Calculated properties

According to r2SCAN meta-GGA, calcium peroxide (CaO₂) in C2/c, no. 15 has an elastic constant (C44) of 61.3 GPa, an elastic constant (C55) of 56.1 GPa, an elastic constant (C66) of 40.2 GPa, an elastic constant (C15) of 7.7 GPa, an elastic constant (C25) of -11.8 GPa and an elastic constant (C35) of -3.1 GPa.
According to r2SCAN meta-GGA, Ga₂Ni₄Ti₃ in P-3m1, no. 164 has an elastic constant (C11) of 281 GPa, an elastic constant (C12) of 124 GPa, an elastic constant (C13) of 99.6 GPa, an elastic constant (C33) of 309 GPa, an elastic constant (C44) of 27.4 GPa and an elastic constant (C14) of -32.3 GPa.
At the r2SCAN meta-GGA level, CuGaPt in C2/m, no. 12 shows an elastic constant (C11) of 220 GPa, an elastic constant (C12) of 134 GPa, an elastic constant (C13) of 126 GPa, an elastic constant (C22) of 206 GPa, an elastic constant (C23) of 147 GPa and an elastic constant (C33) of 230 GPa.
At the r2SCAN meta-GGA level, YAg2Al3 in P6/mmm shows an elastic constant (C11) of 176 GPa, an elastic constant (C12) of 53.3 GPa, an elastic constant (C13) of 58.6 GPa, an elastic constant (C33) of 197 GPa and an elastic constant (C44) of 61.9 GPa.
According to r2SCAN meta-GGA, Al₆CuRh₅ in Immm, no. 71 has an elastic constant (C44) of 116 GPa, an elastic constant (C55) of 34.9 GPa and an elastic constant (C66) of 121 GPa.
At the r²SCAN+rVV10 level, CaSSeSn in Pmm2, no. 25 shows an elastic constant (C44) of 16.3 GPa, an elastic constant (C55) of 44.2 GPa and an elastic constant (C66) of 18.3 GPa.
At the r²SCAN+rVV10 level, aubertite (CuAl(SO₄)₂Cl·14H₂O) shows an elastic constant (C24) of -1.8 GPa, an elastic constant (C25) of 1.9 GPa, an elastic constant (C26) of -4.4 GPa, an elastic constant (C34) of -2.7 GPa, an elastic constant (C35) of 1.6 GPa and an elastic constant (C36) of -1.2 GPa.
According to r2SCAN meta-GGA, MnTe₆Ti₃ in R-3, no. 148 has an elastic constant (C15) of 4.5 GPa.
According to r2SCAN meta-GGA, Al₂HfNi in Cmcm, no. 63 has an elastic constant (C44) of 75.4 GPa, an elastic constant (C55) of 139 GPa and an elastic constant (C66) of 86.8 GPa.
According to r²SCAN+rVV10, Cl₄LiTl in C2/m, no. 12 has an elastic constant (C11) of 23.9 GPa, an elastic constant (C12) of 9.4 GPa, an elastic constant (C13) of 14.0 GPa, an elastic constant (C22) of 45.8 GPa, an elastic constant (C23) of 15.5 GPa and an elastic constant (C33) of 34.8 GPa.
According to r2SCAN meta-GGA, BaCu(SO4)2 in P-1 has an elastic constant (C11) of 149 GPa, an elastic constant (C12) of 38.9 GPa, an elastic constant (C13) of 47.9 GPa, an elastic constant (C22) of 89.8 GPa, an elastic constant (C23) of 36.1 GPa and an elastic constant (C33) of 68.9 GPa.
At the r2SCAN meta-GGA level, NaO₉P₃Sr in P-1, no. 2 shows an elastic constant (C24) of -2.2 GPa, an elastic constant (C25) of 2.1 GPa, an elastic constant (C26) of 1.6 GPa, an elastic constant (C34) of -0.2 GPa, an elastic constant (C35) of 8.6 GPa and an elastic constant (C36) of 4.0 GPa.
At the r²SCAN+rVV10 level, La₂S₂Se in Cmc2₁, no. 36 shows an elastic constant (C11) of 129 GPa, an elastic constant (C12) of 37.4 GPa, an elastic constant (C13) of 51.3 GPa, an elastic constant (C22) of 128 GPa, an elastic constant (C23) of 50.7 GPa and an elastic constant (C33) of 115 GPa.
According to r²SCAN+U+rVV10, NiTa2F12 in P-1 has an elastic constant (C45) of 0.0 GPa, an elastic constant (C46) of -1.7 GPa and an elastic constant (C56) of -5.4 GPa.
At the r2SCAN meta-GGA level, Ge₂Pd₄Sr₃ in C2/m, no. 12 shows an elastic constant (C11) of 76.3 GPa, an elastic constant (C12) of 39.6 GPa, an elastic constant (C13) of 40.4 GPa, an elastic constant (C22) of 85.6 GPa, an elastic constant (C23) of 53.9 GPa and an elastic constant (C33) of 79.8 GPa.
At the r²SCAN+rVV10 level, Au2BiSb in Pmmn shows an elastic constant (C44) of 21.9 GPa, an elastic constant (C55) of 13.2 GPa and an elastic constant (C66) of 22.4 GPa.